Simulation summary

According to r²SCAN, a (100)-oriented surface of MgSeO<sub>4</sub> (magnesium selenate) (space group I-4) (8.1 Å film) has a theoretical minimum direct band gap of 4.817 eV.